Computed values

[r²SCAN+rVV10] NH₂/NH-terminated β-Si₃N₄(0001) (6.0 and 6.0 nm⁻², respectively), etch step (*N)2(*NH)Si(NH2) + HCl(g) + H2O(g) → (*N)2(*NH)SiCl + H2O(g) + NH3(g) (HCl replacing NH2, with H2O as the proton's relay), 1.50 nm² cell: zero-point correction to ΔEr, non-interacting reactants to non-interacting products = 0.06 eV
[r²SCAN+rVV10] Si0.5Ge0.5(100)-(2×1), with one F on each dimer atom, etch step F(g) → F (on the site's own Si), with the surface's Si-Si parted (the first reaction of F• near the Si-Ge dimer bond of (*GeF)(*Si)2SiF), at a site where one Si atom starts bonded to F at 1.59, Si at 2.35, Si at 2.36, Ge at 2.47 Å, 1.22 nm² cell (remark: its electronic state is in doubt; one random arrangement of the alloy): ZPE correction to the reaction energy (separated reactants → product) = 0.06 eV
[r²SCAN+rVV10] β-phase Ga₂O₃(010) surface after hydroxylation, with areal densities of 5.8 nm⁻² for terminal OH and 5.8 nm⁻² for bridging OH, reaction O-H* + GaMe2(OiPr) → O-GaMe(OiPr)* + CH4 (first ligand exchange), 1.37 nm² cell (remark: a surface atom is also pulled from its site; other bonds change too): change in the reaction energy on including ZPE, for separated reactants going to separated products = -0.02 eV
[r²SCAN+rVV10] (110) surface of germanium with one F atop every top-layer Ge atom, etch step (*Ge)(*GeF)2GeF + H(g) → (*GeF)2GeHF + *Ge• (H• breaking the Ge-Ge back bond), 1.36 nm² cell: ZPE correction to the reaction energy (separated reactants → product) = 0.19 eV
[r²SCAN+rVV10] GaF₃(011̄2) with an extra GaF₃ formula unit, ligand transfer F* + Si(CH3)4 → CH3* + SiF(CH3)3, which hands CH3 to the added Ga atom (originally bonded to 6 F), 2.01 nm² cell (remark: a surface atom is also pulled from its site; the product has a lower form): zero-point correction to ΔEr, non-interacting reactants to non-interacting products = -0.03 eV
[r²SCAN+rVV10] a-SiO₂ slab with a surface OH concentration of 4.1 per nm², reaction O-H* + O-Al(acac)2* → (O)2Al(acac)* + Hacac (later ligand exchange; following O-H* + Al(acac)3 → O-Al(acac)2* + Hacac; the grafted Al is bonded to one O of the surface), 1.45 nm² cell (remark: may be largely strain; one patch of a glass that a learned potential made): ΔZPE of the reaction to the separated products = -0.01 eV
[r²SCAN+rVV10] (0001)-oriented 4H-SiC in which every outermost silicon atom carries one hydrogen atom, etch step (*C)3SiH + H2O2(g) → (*C)2SiH(OH) + *C(OH) (H2O2 breaking the Si-C back bond), 0.98 nm² cell (remark: on the hexagonally stacked one of this polytype's two terraces; other bonds change too): zero-point energy correction to the reaction energy relative to the separated reactants = 0.15 eV
[r²SCAN+rVV10] Si(100)(2×1)-H, one H atop each dimer atom, etch step (*Si)2(*SiH)SiCl + Cl2(g) → (*Si)(*SiH)SiCl2 + *SiCl (Cl2 breaking the Si-Si back bond), 1.18 nm² cell: ZPE correction to the reaction energy (separated reactants → product) = 0.03 eV
[r²SCAN+rVV10] bare InAs(110), etch step *AsH + HF(g) → F (on 1 In) + *AsH-H (HF splitting its H-F bond; once the site has reacted with 1 HF), 1.57 nm² cell (remark: the product is barely a minimum): zero-point energy correction to the reaction energy relative to the separated reactants = 0.00 eV